HSE06 (relaxed in HSE06) predicts that an interstitial N2 molecule in amorphous In-Ga-Zn oxide (In:Ga:Zn = 3:1:1) (at a site beside a void where it rests at charge 0 as an N2 molecule, with N bonded to no metal, and N bonded to In at 2.59 Å, Fermi level at the conduction band minimum, against N2 gas) (remark: a learned potential made the glass; not checked against measurements; without dispersion; one site in one model) has an E$_{form}$, charge state 0 of 1.70 eV.
optB88-vdW//rev-vdW-DF2 predicts that star-C4 adsorbed on Al-terminated RuAl(100) (star-C4: three bare carbon atoms around a fourth) (remark: the same calculation in rev-vdW-DF2 missed its lab check; some starts fell apart, so it may be short-lived) has an E$_f$ (vs. CH$_4$(g), H$_2$(g)) of 10.07 eV.
RPBE//rev-vdW-DF2 gives Me-amd adsorbed on Ru(0001) (Me-amd: N,N'-dimethylacetamidinate) (remark: the same calculation in rev-vdW-DF2 missed its lab check) a formation energy w.r.t. CH$_4$(g) + NH$_3$(g) + H$_2$(g) of 4.89 eV.
r²SCAN gives interstitial F in amorphous In-Ga-Zn oxide (In:Ga:Zn = 4:2:3) (at a site where it rests at charge -1 as a fluoride ion, with F bonded to In at 2.23 Å, In at 2.25 Å, Zn at 2.49 Å, Fermi level at the conduction band minimum, against ½F2) (remark: a learned potential made the glass; not checked against measurements; one site in one model) an E$_{form}$, charge state -1 of -2.50 eV.